First-principles data

hydroxylated (-111) surface of monoclinic HfO2 with 2.3 terminal and 2.3 bridging OH groups per nm², Ru atom (bonded to 7 C) of intact adsorbed tricarbonyl(1,3-cyclohexadiene)ruthenium, coverage 0.76 per nm²
functional: r²SCAN on r²SCAN+rVV10 geometries
ground-state Bader charge of Ru: 0.76 e
q_Bader(Ru) with the core hole (hole charge included): 0.37 e
extra electrons in the adsorbate's Bader volumes with the core hole relative to the ground state (overestimate of charge transfer): 0.09

a shorted capacitor of wurtzite Al0.67Sc0.33N (0001) between Pt(111) electrodes, 8 cation planes thick, ordered alloy with zigzag chains of the rarer cation, fcc Pt strained to fit the film, abrupt single-domain model, with 2/3 N added for each outermost cation at its top interface, polarized away from the top interface, at the interface that the polarization points toward
functional: r²SCAN+rVV10
remark: not checked against measurements; an electrode reconstructed
interfacial Al–Pt contact density (Al in the film, Pt in the electrode): 7.2 per nm²
min. contact length (film Al to electrode Pt): 2.53 Å
⟨d⟩ of Al(film)–Pt(electrode) contacts: 2.53 Å
interfacial Sc–Pt contact density (Sc in the film, Pt in the electrode): 14.5 per nm²
min. contact length (film Sc to electrode Pt): 2.69 Å
⟨d⟩ of Sc(film)–Pt(electrode) contacts: 3.14 Å

reaction Ru(PhEt)(chd)* + O* → Ru(chd)* + cyclo[C(CH2CH3)CH(O)CHCHCHCH]* on Ru(10-15), PhEt: ethylbenzene, chd: 1,3-cyclohexadiene
functional: r²SCAN+rVV10//rev-vdW-DF2
remark: the same calculation in rev-vdW-DF2 missed its lab check; a bond is so stretched that an adsorbate may be little more than its pieces; the saddle is only one stage's, and another may be higher; the barrier may be far too high, as the path may not begin at the reactant's lowest pose; the path may not begin at the reactant's pose; DFT didn't follow the whole path
energy barrier measured from the isolated adsorbed reactants: 2.90 eV

adsorbed HCHO on clean CoSi2(111) with a Si–Co–Si triple layer as the outermost layer, coverage 0.91 per nm², intact
functional: rev-vdW-DF2
remark: not checked against measurements
E_ads (negative for stable adsorption): -1.31 eV

unsupported (111) nanosheet comprising 4 cationic layers of orthorhombic Pbcn-Hf0.5Zr0.5O2, indexed on a 4.9 × 5.7 × 5.2 Å cell, Hf and Zr in alternate planes, bare
functional: r²SCAN+rVV10
remark: not checked against measurements; it may have no barrier to the lower form; only metastable
out-of-plane distance between metal-ion layers 1 and 2, numbered from the termination with the higher vacuum level: 3.032 Å
out-of-plane distance between metal-ion layers 2 and 3, numbered from the termination with the higher vacuum level: 3.046 Å
out-of-plane distance between metal-ion layers 3 and 4, numbered from the termination with the higher vacuum level: 3.028 Å

ferroelectric LiNbO3, Cu_i defect, with the pure elements as reservoirs
functional: HSE
remark: a lower state may be missing; the guest may have taken a host atom's site; not checked against measurements
formation energy ΔE_f with the Fermi level at the center of the bandgap: 0.57 eV
defect charge state q (E_F at midgap): 2 e
formation energy at the VBM for charge state +4: -6.74 eV
formation energy at the VBM for charge state +3: -6.16 eV
formation energy at the VBM for charge state +2: -4.66 eV
formation energy at the VBM for charge state +1: -1.54 eV

amorphous InGaZnO4 of low density (5.53 g/cm³), O atom (bonded to 2 In and 2 Zn; 2.98 Å from the defect) at interstitial H (charge -1; as H on metal; nearest metals Zn at 1.7 Å, Zn at 1.9 Å, Zn at 2.1 Å, Ga at 2.7 Å and Zn at 2.7 Å)
functional: HSE06 on r²SCAN geometries
remark: such values missed their lab check; a learned potential made the glass; usually not the lowest form at this charge
¹⁷O quadrupolar coupling constant C_Q: 3.84 MHz

the gas-phase dissociative ionization e⁻ + SiO2 → SiO⁺ + O + 2 e⁻
functional: ωB97M-V//ωB97X-D3(BJ)
remark: not checked against measurements
thermochemical threshold at 0 K: 15.74 eV

methylated amorphous SiO2 (a model of SiOCH), with 2.8 Si-CH3 and 1.4 OH per nm², reaction OH* + MeSH → SMe* + H2O (MeSH = methanethiol), 1.45 nm² cell
functional: ωB97M-V//r²SCAN+rVV10
remark: not checked against measurements; one patch of a glass that a learned potential made; the slab may have a lower form
reaction energy before product desorption, relative to the separated reactants: 0.12 eV
reaction energy between isolated reactants and isolated products: 0.42 eV
desorption energy of the gaseous by-product: 0.31 eV

dissociation of adsorbed SiF2I2 into SiF2I* and I* on Si-terminated t-MoSi2(112) (tetragonal)
functional: optB88-vdW//rev-vdW-DF2
remark: not checked against measurements
reaction energy at infinite separation of the adsorbed species: -1.46 eV

NaCl-type AlN with Cr substituting 25% of the cations, stress-free, one quasi-random Al36Cr12N48 cell
functional: HSE06 on r²SCAN+rVV10 geometries
remark: not checked against measurements; an electronic state is unsure
highest occupied level relative to that of the wurtzite phase, aligned at the anions: -1.21 eV
ΔE_c relative to wurtzite (anion-aligned): 0.69 eV

amorphous indium gallium oxide with an atomic In:Ga ratio of 1:1, Ga atom (bonded to 4 O; 3.04 Å from the defect) at interstitial H (charge +1; as a hydroxyl; nearest metals In at 2.6 Å, Ga at 2.8 Å, In at 2.8 Å, Ga at 3.0 Å and Ga at 3.0 Å)
functional: HSE06 on r²SCAN geometries
remark: such values missed their lab check; a learned potential made the glass
⁷¹Ga quadrupole coupling constant (C_Q): 19.2 MHz